When gaseous GaMe2(NCO) (name: (isocyanato)dimethylgallium) is calculated with G0W0@ωB97X-D3(BJ)//ωB97X-D3(BJ) (remark: not checked against measurements), the negative of the energy of occupied level 2 relative to vacuum, counted from the highest, degenerate levels grouped is 10.7 eV, the negative of the energy of occupied level 3 relative to vacuum, counted from the highest, degenerate levels grouped is 11.2 eV, the negative of the energy of occupied level 4 relative to vacuum, counted from the highest, degenerate levels grouped is 12.7 eV, the negative of the energy of occupied level 5 relative to vacuum, counted from the highest, degenerate levels grouped is 14.5 eV, the negative of the energy of occupied level 6 relative to vacuum, counted from the highest, degenerate levels grouped is 15.2 eV and the negative of the energy of occupied level 7 relative to vacuum, counted from the highest, degenerate levels grouped is 16.5 eV.

We ran G0W0@ωB97X-D3(BJ)//ωB97X-D3(BJ) on gaseous GaMe2(NC4H8) (name: dimethyl(pyrrolidino)gallium) (remark: not checked against measurements) and found that its negative of the energy of occupied level 2 relative to vacuum, counted from the highest, degenerate levels grouped is 9.9 eV, its negative of the energy of occupied level 3 relative to vacuum, counted from the highest, degenerate levels grouped is 10.6 eV, its negative of the energy of occupied level 4 relative to vacuum, counted from the highest, degenerate levels grouped is 11.6 eV, its negative of the energy of occupied level 5 relative to vacuum, counted from the highest, degenerate levels grouped is 12.0 eV, its negative of the energy of occupied level 6 relative to vacuum, counted from the highest, degenerate levels grouped is 12.9 eV and its negative of the energy of occupied level 7 relative to vacuum, counted from the highest, degenerate levels grouped is 13.3 eV.

We ran G0W0@ωB97X-D3(BJ)//ωB97X-D3(BJ) on gaseous InMe2(iPr-amd) (name: (N,N'-diisopropylacetamidinato)dimethylindium) (remark: not checked against measurements) and found that its negative of the energy of occupied level 2 relative to vacuum, counted from the highest, degenerate levels grouped is 8.9 eV, its negative of the energy of occupied level 3 relative to vacuum, counted from the highest, degenerate levels grouped is 9.2 eV, its negative of the energy of occupied level 4 relative to vacuum, counted from the highest, degenerate levels grouped is 10.1 eV, its negative of the energy of occupied level 5 relative to vacuum, counted from the highest, degenerate levels grouped is 11.2 eV, its negative of the energy of occupied level 6 relative to vacuum, counted from the highest, degenerate levels grouped is 12.1 eV and its negative of the energy of occupied level 7 relative to vacuum, counted from the highest, degenerate levels grouped is 12.2 eV.

We ran G0W0@ωB97X-D3(BJ)//ωB97X-D3(BJ) on gaseous GaMe3(NMe3) (name: trimethyl(trimethylamine)gallium) (remark: not checked against measurements) and found that its negative of the energy of occupied level 2 relative to vacuum, counted from the highest, degenerate levels grouped is 10.2 eV, its negative of the energy of occupied level 3 relative to vacuum, counted from the highest, degenerate levels grouped is 12.8 eV, its negative of the energy of occupied level 4 relative to vacuum, counted from the highest, degenerate levels grouped is 13.2 eV, its negative of the energy of occupied level 5 relative to vacuum, counted from the highest, degenerate levels grouped is 13.8 eV, its negative of the energy of occupied level 6 relative to vacuum, counted from the highest, degenerate levels grouped is 14.0 eV and its negative of the energy of occupied level 7 relative to vacuum, counted from the highest, degenerate levels grouped is 14.9 eV.

We ran G0W0@ωB97X-D3(BJ)//ωB97X-D3(BJ) on gaseous AlMe(NMe2)2 (name: bis(dimethylamido)(methyl)aluminium) (remark: not checked against measurements) and found that its negative of the energy of occupied level 2 relative to vacuum, counted from the highest, degenerate levels grouped is 8.7 eV, its negative of the energy of occupied level 3 relative to vacuum, counted from the highest, degenerate levels grouped is 10.6 eV, its negative of the energy of occupied level 4 relative to vacuum, counted from the highest, degenerate levels grouped is 11.5 eV, its negative of the energy of occupied level 5 relative to vacuum, counted from the highest, degenerate levels grouped is 12.8 eV, its negative of the energy of occupied level 6 relative to vacuum, counted from the highest, degenerate levels grouped is 13.0 eV and its negative of the energy of occupied level 7 relative to vacuum, counted from the highest, degenerate levels grouped is 13.7 eV.

When gaseous Sn(nBu)Cl3 (name: butyltrichlorotin) is calculated with G0W0@ωB97X-D3(BJ)//ωB97X-D3(BJ) (remark: not checked against measurements), the negative of the energy of occupied level 2 relative to vacuum, counted from the highest, degenerate levels grouped is 11.7 eV, the negative of the energy of occupied level 3 relative to vacuum, counted from the highest, degenerate levels grouped is 12.1 eV, the negative of the energy of occupied level 4 relative to vacuum, counted from the highest, degenerate levels grouped is 12.5 eV, the negative of the energy of occupied level 5 relative to vacuum, counted from the highest, degenerate levels grouped is 12.7 eV, the negative of the energy of occupied level 6 relative to vacuum, counted from the highest, degenerate levels grouped is 12.9 eV and the negative of the energy of occupied level 7 relative to vacuum, counted from the highest, degenerate levels grouped is 13.4 eV.

When gaseous Ga(OH) (name: hydroxogallium) is calculated with G0W0@ωB97X-D3(BJ)//ωB97X-D3(BJ) (remark: not checked against measurements), the negative of the energy of occupied level 2 relative to vacuum, counted from the highest, degenerate levels grouped is 11.3 eV, the negative of the energy of occupied level 3 relative to vacuum, counted from the highest, degenerate levels grouped is 12.4 eV, the negative of the energy of occupied level 4 relative to vacuum, counted from the highest, degenerate levels grouped is 16.6 eV, the negative of the energy of occupied level 5 relative to vacuum, counted from the highest, degenerate levels grouped is 26.2 eV and the negative of the energy of occupied level 6 relative to vacuum, counted from the highest, degenerate levels grouped is 29.9 eV.